Calculations on the (11-20) surface of MoRhCo2 (P3m1) (5.3 Å film) with DFT-PBEsol yield a magnetization M of 0.8 μB/atom. With DFT-r2SCAN, we obtain for orthorhombic BaLaSr₂Zn (Cmcm, no. 63) a crystallographic density D_x of 3.908 g/cm³, an avg. NN distance r_NN of 3.576 Å, a cell parameter a of 5.700 Å, a lattice parameter b of 27.24 Å, a lattice parameter c of 5.658 Å and an average nearest-neighbor distance around Ba (CN = 13) of 3.889 Å. Calculations on Rb3K2CuP2 (R-3m) with DFT-HSE06 yield a G_VRH of 9.15 GPa, a Hill Young's modulus E_H of 23.77 GPa, a C11 of 36.66 GPa, a C12 of 14.55 GPa, a C13 of 5.96 GPa and a C33 of 51.09 GPa. With DFT-PBEsol, we obtain for CrPdPt2 (P4/mmm) a D(E) averaged from about 0.4 eV below to about 0.4 eV above E_F of 1.130 states/eV per atom, a spin polarisation near the Fermi level of 56.77 %, a maximum atom-resolved spin moment of 2.644 Bohr magnetons, a MCA energy (positive for easy-axis anisotropy) of -0.981 meV atom⁻¹, a magnetocrystalline anisotropy constant K (K > 0 for an easy axis) of -11.02 MJ/m³ and an orbital part of the moment on the most strongly magnetic element of 0.055 Bohr magnetons. With r2SCAN+D3(BJ)-ATM+SOC, we obtain for a neutral Au vacancy in CaAu (Cmcm) (24-atom cell) a D(E) averaged from about 0.4 eV below to about 0.4 eV above E_F of 0.526 states/eV per atom. Calculations on neutral antisite Mn on the Mg sublattice (Mn_Mg) (next to 12 Mg) in hexagonal Mg₁₄YMn (P6̄m2, no. 187) (32-atom cell) with PBEsol+DMFT yield a maximum long-time d-shell magnetic moment in the paramagnetic phase of 3.654 Bohr magnetons and a largest unscreened (instantaneous) d-shell local moment of 3.733 Bohr magnetons. With DFT-r2SCAN, we obtain for Sb substituting for Ir in ZnIrF6 (R-3) (1 in 4) a cell parameter a of 5.004 Å, a lattice parameter c of 13.86 Å, an average distance from the impurity site to the 6 nearest atoms of 1.894 Å and a volume change per atom of 0.770 %. Calculations on a tetragonal SrCaAg₂(110) slab (P4/mmm, no. 123) (10.6 Å film) with DFT-HSE06 yield a D(E) averaged from about 0.2 eV below to about 0.2 eV above E_F of 0.566 states/eV per atom. Calculations on orthorhombic CaAuInGa (Cmc2₁, no. 36) with DFT-r2SCAN yield a D(E) averaged from about 0.2 eV below to about 0.2 eV above E_F of 0.304 states/eV per atom. Calculations on a neutral Ta vacancy (site 1 of 3) in HfTa5C5 (C2/m) (33-atom cell) with r2SCAN+SOC yield a D(E) averaged from about 0.4 eV below to about 0.4 eV above E_F of 0.274 states/eV per atom. Calculations on a 2D sheet of monoclinic Mo₃Re₂S₇Te₃ (Cm, no. 8) (1 layer) with SOGGA (remark: doubtful) yield an EA of 4.8 eV. With MACE-MPA-0 (machine-learned potential), we obtain for Ni substituting for Ir (next to 3 Al and 6 Th) in ThIrAl (P31m) (1 in 9) a substitution energy of 1.1 eV. With DFT (LDA), we obtain for the (100) surface of CaPdBN (P4/nmm) (13.1 Å film) (remark: doubtful: it includes the strain energy of another functional's geometry) a surface energy σ of 1.5 J/m^2. With DFT-r2SCAN, we obtain for TiPdCuIn (F-43m) a cell parameter a of 6.310 Å. Calculations on the (010) surface of TaNbAu2 (Cmm2) (4.2 Å film) with DFT-r2SCAN yield an avg. NN distance r_NN of 2.781 Å, a slab thickness d between the centres of the outermost atoms of 2.276 Å and a minimum nearest-neighbour distance of 2.685 Å. With DFT (LDA), we obtain for Mg7TiH16 (Fm-3m) (remark: doubtful: the run may have ended in a false, metastable or unconverged electronic or spin state) a D(E) averaged from about 0.4 eV below to about 0.4 eV above E_F of 0.192 states/eV per atom and a maximum atom-resolved spin moment of 0.000 Bohr magnetons.